r2SCAN+rVV10 run on slab of Pca2_1 Hf0.5Zr0.5O2(111) in contact on both sides with the (111) surface of short-circuited platinum electrodes, 6 cation planes thick, ordered alloy, fcc Pt strained to fit the film, abrupt single-domain model, polarization counted from cubic fluorite, with 1 O removed for each outermost cation at its top interface, polarized away from the top interface, planes counted from the interface that the polarization points away from (remark: not checked against measurements) finished: layer-resolved out-of-plane cation–anion polar shift (cation layer 2) = 0.19 Å, layer-resolved out-of-plane cation–anion polar shift (cation layer 3) = 0.20 Å, layer-resolved out-of-plane cation–anion polar shift (cation layer 4) = 0.21 Å, layer-resolved out-of-plane cation–anion polar shift (cation layer 5) = 0.21 Å, layer-resolved out-of-plane cation–anion polar shift (cation layer 6) = 0.27 Å
r2SCAN+rVV10 run on zero-bias MIM junction of FE HfO2(001) (Pca2_1) with W(110) on both sides, 8 cation planes thick, bcc W strained to fit the film, abrupt single-domain model, polarization counted from cubic fluorite, with 1/2 O removed and 1/2 N added for each outermost cation at its top interface, polarized away from the top interface, planes counted from the interface that the polarization points away from (remark: not checked against measurements) finished: layer-resolved out-of-plane cation–anion polar shift (cation layer 2) = 0.30 Å, layer-resolved out-of-plane cation–anion polar shift (cation layer 3) = 0.31 Å, layer-resolved out-of-plane cation–anion polar shift (cation layer 4) = 0.31 Å, layer-resolved out-of-plane cation–anion polar shift (cation layer 5) = 0.31 Å, layer-resolved out-of-plane cation–anion polar shift (cation layer 6) = 0.32 Å, layer-resolved out-of-plane cation–anion polar shift (cation layer 7) = 0.32 Å
r2SCAN+rVV10 run on a shorted capacitor of polar (Pca21) ZrO2 (001) between W(110) electrodes, 8 cation planes thick, bcc W strained to fit the film, abrupt single-domain model, polarization counted from cubic fluorite, with 1/2 N added for each outermost cation at its top interface, polarized toward the top interface, planes counted from the interface that the polarization points away from (remark: not checked against measurements) finished: layer-resolved out-of-plane cation–anion polar shift (cation layer 2) = 0.26 Å, layer-resolved out-of-plane cation–anion polar shift (cation layer 3) = 0.28 Å, layer-resolved out-of-plane cation–anion polar shift (cation layer 4) = 0.28 Å, layer-resolved out-of-plane cation–anion polar shift (cation layer 5) = 0.29 Å, layer-resolved out-of-plane cation–anion polar shift (cation layer 6) = 0.29 Å, layer-resolved out-of-plane cation–anion polar shift (cation layer 7) = 0.30 Å
r2SCAN+rVV10 run on zero-bias MIM junction of FE Hf0.5Zr0.5O2(001) (Pca2_1) with W(110) on both sides, 8 cation planes thick, ordered alloy, bcc W strained to fit the film, abrupt single-domain model, polarization counted from cubic fluorite, with Mo in place of all the outermost cations and 1 O added for each outermost cation at its top interface, polarized toward the top interface, planes counted from the interface that the polarization points away from (remark: not checked against measurements) finished: layer-resolved out-of-plane cation–anion polar shift (cation layer 2) = 0.30 Å, layer-resolved out-of-plane cation–anion polar shift (cation layer 3) = 0.31 Å, layer-resolved out-of-plane cation–anion polar shift (cation layer 4) = 0.32 Å, layer-resolved out-of-plane cation–anion polar shift (cation layer 5) = 0.32 Å, layer-resolved out-of-plane cation–anion polar shift (cation layer 6) = 0.33 Å, layer-resolved out-of-plane cation–anion polar shift (cation layer 7) = 0.34 Å